DFT (r2SCAN) gives an In atom (neighbours O at 2.12, 2.15, 2.19, 2.24 and 2.51 Å; nearest metal Ga at 2.97 Å; 3.71 Å from the defect) at an O vacancy (charge +1; the missing O was bonded to 1 In and 2 Ga; nearest metals Ga at 1.7 Å, In at 1.9 Å, Ga at 2.3 Å, In at 2.7 Å and Ga at 3.5 Å) in amorphous In-Ga oxide (In:Ga = 1:2) (remark: not checked against measurements; a learned potential made the glass; this method's Ga and In couplings were 30 to 70% too small in two measured radicals; the isotropic part lacks core polarization; this form is never the stable one in HSE06) a ¹¹⁵In isotropic hyperfine coupling constant of 805 MHz, a ¹¹⁵In A-tensor principal value (smallest by absolute value) of 782 MHz, an intermediate-magnitude principal value of the ¹¹⁵In hyperfine tensor of 784 MHz and a principal value of A(¹¹⁵In) with the largest magnitude of 848 MHz. DD-RSH-CAM gives a gold atom occupying a titanium lattice site (AuTi) in anatase titania in I4$_{1}$/amd (remark: spin-orbit coupling matters here, and is left out; less sure for a partly filled d or f shell; a charge may not be stable) a (0/+) thermodynamic transition level above the valence band edge of 2.31 eV, a (0/+) thermodynamic transition level below the conduction band edge of 2.35 eV, a (−/0) thermodynamic transition level above the valence band edge of 2.42 eV, a (−/0) thermodynamic transition level below the conduction band edge of 2.24 eV, a (2−/−) thermodynamic transition level above the valence band edge of 3.28 eV and a (2−/−) thermodynamic transition level below the conduction band edge of 1.38 eV. hybrid DFT (HSE06) predicts that a trivalent silicon defect (neighbors: 2 Ge + 1 Si) near the interface of Si-lattice-matched strained Si$_{0.75}$Ge$_{0.25}$(001) with a HfO$_{2}$-on-SiO$_{2}$ dielectric (0.6 Å into the Si0.75Ge0.25 from interface 4, the lower (001) face of Si0.75Ge0.25 against SiO2, total charge 0, reaction: Si• + H2 → Si-H + H) (remark: one path at one site in one model; the released atom ends up bonded, not free; an end point may not be fully relaxed; the path dips below its end; this method missed its lab check) has an energy of the final state relative to the initial state of 0.60 eV. DFT (r2SCAN) gives As substituting for Si at the Σ7 (321)[-111] symmetric tilt grain boundary in diamond-cubic Si (substituting on the most compressed Si site, charge +1, one solute atom per 1.66 nm²) (remark: not checked against measurements; no finite-size charge correction) a segregation energy relative to a substitutional site in bulk Si (negative = favorable segregation) of -0.13 eV. DFT (r2SCAN) predicts that an O atom (bonded to 1 In, 2 Ga and 1 Zn; 3.78 Å from the defect) at interstitial H (charge -1; as H on metal; nearest metals Ga at 1.7 Å, In at 2.1 Å, In at 2.4 Å, Zn at 2.8 Å and In at 3.0 Å) in amorphous In-Ga-Zn-O (In:Ga:Zn = 1:2:1) (remark: not checked against measurements; a learned potential made the glass; usually not the lowest form at this charge; includes a lasting rearrangement of the glass; without the cell's charged background, about 0.2 eV higher per unit of positive charge; with the core hole its sign may differ) has an initial-state chemical shift of the O 1s binding energy from its mean in the defect-free film of -0.23 eV and an O 1s BE shift (initial state only, same atom, defective minus pristine) of -0.13 eV. PBE0-D3(BJ)//ωB97X-D3(BJ) gives the gas-phase dissociative electron attachment e⁻ + AlF3(NHMe2) → AlF3⁻ + HNMe2 (remark: not checked against measurements) a thermochemical reaction threshold ΔE(0 K) of 0.86 eV. DFT-PBEsol gives hydrogen segregated at the Cu(111)∥C-terminated 3C-SiC($\bar{1}$$\bar{1}$$\bar{1}$) coincidence interface (A = 0.72 nm² per solute, coincidence lattice of 13:9 surface meshes, azimuthal rotation 13.9°, SiC strained by -1.4% and -1.4%) (remark: not checked against measurements; an idealized interface, with no sites tried inside the SiC) a segregation energy at the most stable site, relative to an interstitial site in bulk Cu (negative = favorable segregation) of -0.20 eV. PBE0-D3(BJ) predicts that the gas-phase reaction Co(iPr-amd)2 → Co(iPr-amd)(CH3) + CH3CH(CH3)NCNCH(CH3)CH3 (iPr-amd: N,N'-diisopropylacetamidinate) (remark: not checked against measurements) has a ΔH_298K of reaction of 242.3 kJ mol⁻¹ and a reaction entropy change, ΔS$_{r}$, at 298 K and 1 bar of 215 J/(mol K). CCSD(T)//ωB97X-D3(BJ) predicts that the gas-phase ligand exchange SiH2Cl2 + Zn(C2H5)2 → SiHCl2CH2CH3 + ZnH(C2H5) (remark: not checked against measurements) has a 298 K reaction enthalpy of -32.8 kJ mol⁻¹. transition-state theory on optB88-vdW//r2SCAN+rVV10 predicts that the reaction Ru(tmm)(CO)3 → Ru(tmm)(CO)2* + CO (Ru(tmm)(CO)3 = tricarbonyl(trimethylenemethane)ruthenium) at a full inhibitor layer of trimethoxy(propyl)silane (bound by Si(nPr)(OMe)3 + H* → SiC5H13O2* + CH4O; 1.8 per nm²) on TiN(111) with a full monolayer of O at the next-layer N lattice sites and 1/3 ML H bonded to O (1.62 nm² slab cell, gas phase at 10 Pa) (remark: not checked against measurements; from a constrained structure, not a true saddle; with estimated vibrations) has a common logarithm of the forward reaction rate coefficient (per second, from the adsorbed state) at 250 °C of -6.5. HSE06 on r2SCAN geometries predicts that the extrinsic Frank partial in Ge (germanium) in Fd$\bar{3}$m (Burgers vector 1/3⟨111⟩, line along ⟨110⟩, fault plane (111), core structure: 5/7 ring, with every atom fourfold, dipole array with cores 20 Å apart) (remark: not checked against measurements; the cell has little or no gap, so it may not be converged) has an E$_{core}$ + E$_{el}$ + E$_{SF}$ per unit length of dislocation of 0.957 eV/Å. rev-vdW-DF2 predicts that the reaction Mo((CH3)3CNH2)((CH3)3CN)(NH2)* → Mo((CH3)3CN)(NH2)* + (CH3)3CNH2* on Mo/N-terminated β-Mo2N(001) (remark: this method puts whole depositions too far uphill; the program warned about an electronic state) has a reaction energy with each species adsorbed separately of -0.53 eV. DFT (LDA) predicts that P42/nmc Hf$_{0.5}$Zr$_{0.5}$O$_{2}$ containing 3.12 cation% Mg, compensating O vacancies on 1.56% and further uncompensated O vacancies on 3.12% of the O sites (cell and ions relaxed to zero stress, single Zr$_{16}$Hf$_{15}$MgO$_{61}$ SQS cell) (remark: not checked against measurements; the tetragonal cell is distorted, and is tetragonal only on average) has a smallest pseudocubic lattice constant of 5.023 Å, a second-longest pseudocubic lattice parameter of 5.034 Å and a longest pseudocubic lattice parameter of 5.089 Å. PBE0-D3(BJ)//ωB97X-D3(BJ) gives the gas-phase dissociative ionization e⁻ + SOBr → SO⁺ + Br + 2 e⁻ (remark: not checked against measurements) a thermochemical reaction threshold ΔE(0 K) of 12.44 eV. PBE0-D3(BJ)//ωB97X-D3(BJ) gives the gas-phase ion-pair formation e⁻ + SiBr(OMe)2 → Si(OMe)2⁺ + Br⁻ + e⁻ (remark: not checked against measurements) a thermochemical reaction threshold ΔE(0 K) of 7.40 eV. r2SCAN + one-dimensional multiphonon theory with HSE06 coupling gives a nitrogen vacancy defect (VN) in Si$_{2}$N$_{2}$O (disilicon dinitride oxide) in Cmc2$_{1}$ (net spin moment: 0 μB for charge +1, 1 μB for charge 0) (remark: the same atoms are lower as another defect; from an extrapolated curve; other routes probably dominate; depends on where the coupling is taken; such values missed their lab check badly, and real capture can be far faster) a direct nonradiative multiphonon electron capture cross section at room temperature, initial charge state +1 of 1.5e-20 cm². B3LYP-D4/C-PCM with no outer waters gives aqueous [FeCl(H2O)5]⁺ (octahedral, quintet) a max. harmonic vib. freq. of 3831 1/cm. DFT (r2SCAN) gives N at a vacancy trap site in Zr (zirconium) in P6$_{3}$/mmc (N in 5-fold Zr coordination) a net Bader charge of nitrogen of -1.84 e and a N Bader volume of 13.7 Å3. DFT (r2SCAN) predicts that an In atom (bonded to 6 O; 2.58 Å from the defect) at interstitial H (charge +1; as a hydroxyl; nearest metals Zn at 2.2 Å, Zn at 2.5 Å, In at 2.6 Å, In at 2.7 Å and Ga at 2.9 Å) in amorphous In-Ga-Zn oxide (In:Ga:Zn = 5:1:6) (remark: such values missed their lab check, which had only other elements; a learned potential made the glass) has a quadrupole coupling constant C_Q of ¹¹⁵In of -188 MHz and a η (EFG) of 0.31. r2SCAN+rVV10 gives the reaction EtI → C2H4* + I* + H* (in which further bonds part too; EtI = iodoethane) on bare W(110) (1.13 nm² cell) (remark: this method missed its lab check on barriers; a structure isn't fully relaxed) a barrier height measured from the adsorbed state of 0.17 eV and an E$_{TS}$ − E(separated reactants) of -1.38 eV. ωB97M-V//ωB97X-D3(BJ) predicts that the gas-phase dissociation WO2Me2⁺ → WO2Me⁺ + CH3 (remark: not checked against measurements) has a fragmentation energy at 0 K of 1.67 eV. HSE06+D3(BJ) gives near-interface V_O, amorphous HfO$_{2}$ on 1L WSe$_{2}$ (5.0 Å from interface 2 in a-HfO$_{2}$, coordinated by 3 Hf) (remark: one site in one model; one charge is only metastable; the defect moves or rebonds away from this site; a lower structure may be missing; this method missed its lab check) an ε(+2/+1) − E$_{VBM}$ (monolayer WSe$_{2}$) of 2.10 eV, a transition level below conduction band of monolayer WSe2 (+2/+1) of -0.35 eV, a thermodynamic transition level ε(+2/+1) relative to the valence band maximum of amorphous HfO$_{2}$ of 4.41 eV, a conduction band minimum of amorphous HfO$_{2}$ minus the (+2/+1) charge transition level of 1.15 eV, an ε(+2/0) − E$_{VBM}$ (monolayer WSe$_{2}$) of 1.92 eV and a transition level below conduction band of monolayer WSe2 (+2/0) of -0.17 eV. rev-vdW-DF2 gives adsorbed SiI$_{3}$OCH(CH$_{3}$)$_{2}$ on the Si termination of C49-TiSi$_{2}$(021) (indexed with a < c < b) (remark: this method missed its lab check) an E$_{ad}$ (negative = bound) of -0.81 eV and a ΔE$_{f}$ (references: CH$_{4}$(g), H$_{2}$O(g), SiH$_{4}$(g), HI(g), H$_{2}$(g)) of -1.64 eV. DFT (r2SCAN) gives an N dangling bond (backed by two Si) near the interface of Si3N4 on the polar faces of Al0.25Ga0.75N (2.4 Å into the amorphous Si3N4 from interface 2, the N face, (000-1), of Al0.25Ga0.75N against Si3N4, total charge 0, reaction: N• + H2 → N-H + H) (remark: one path at one site in one model; an end point may not be fully relaxed; the end differs between HSE06 and r2SCAN; not checked against measurements) an E$_{a}$,rev of 0.83 eV and an energy of the final state relative to the initial state of 0.09 eV.